Computed values

Task: estimate the RPBE result for the (43-73) twin boundary in hcp Ru (remark: the same calculation in r2SCAN missed its lab check; a lower structure may exist; may depend on the cell's size).
Answer: grain-boundary energy, γ_GB 1.842 J m-2

Q: What does r2SCAN give for the Σ25 (534)[11-2] symmetric tilt grain boundary in fcc Al (remark: this method missed its lab check)?
A: The grain-boundary energy γ_GB is 0.608 J m-2 and the areal excess volume is 0.40 angstrom.

Task: estimate the PBEsol result for the asymmetric 22.6° grain boundary (13 -11 3)/(7 13 -9) (Σ13) in fcc Rh (remark: not checked against measurements).
Answer: grain-boundary energy γ_GB 1.46 J m-2

Q: What does RPBE give for the Σ3 (11-1)/(-1-15)[1-10] ATGB in CsCl-type RuAl (remark: not checked against measurements)?
A: The grain-boundary energy, γ_GB is 0.916 J m-2.

Q: What does r2SCAN give for the asymmetric 48.2° grain boundary (5 -7 1)/(-1 -1 1) (Σ15) in fcc Ir (remark: not checked against measurements)?
A: The grain-boundary energy γ_GB is 1.7 J m-2.

Q: What does PBEsol give for the (43-73) twin boundary in WC-type TaN (remark: not checked against measurements)?
A: The grain-boundary energy, γ_GB is 2.737 J m-2.

Task: estimate the PBEsol result for a (313) twin in C54-type TiSi2 (taking a as the shortest and c as the longest cell axis) (remark: not checked against measurements).
Answer: grain-boundary energy, γ_GB 1.441 J m-2

Task: estimate the RPBE result for the rock-salt HfN Σ17 (410)[001] symmetric tilt grain boundary (remark: not checked against measurements).
Answer: grain-boundary energy, γ_GB 1.761 J m-2

Q: What does RPBE give for the Σ31 (651)[-111] symmetric tilt grain boundary in fcc Cu (remark: the same calculation in r2SCAN missed its lab check)?
A: The grain-boundary energy, γ_GB is 0.645 J m-2.

Q: What does PBEsol give for the Σ37 (743)[-111] symmetric tilt grain boundary in CsCl-type NiAl (remark: not checked against measurements; a lower structure may exist; may depend on the cell's size)?
A: The grain-boundary energy, γ_GB is 0.916 J m-2.

Task: estimate the PBEsol result for the Σ87 (11 -7 2)[11-2] symmetric tilt grain boundary in bcc Ta (remark: the same calculation in r2SCAN missed its lab check; may depend on the cell's size).
Answer: grain-boundary energy, γ_GB 1.555 J m-2

Task: estimate the r2SCAN result for the Σ17 (410)[001] symmetric tilt grain boundary in rutile TiO2 (remark: not checked against measurements; may depend on the cell's size).
Answer: grain-boundary energy, γ_GB 1.171 J m-2 and volume expansion per unit grain boundary area 0.87 angstrom